DFT results

crystal; symmetry; functional; remark; result
AlH4Th2; I4/mcm; vdW-DF-cx; doubtful: it includes the strain energy of another functional's geometry; ΔEf -0.48 eV per atom
ordered MgSe0.75Te0.25; Cm; SevenNet-0 (machine-learned potential); -; atomic volume 28.7 Å³/atom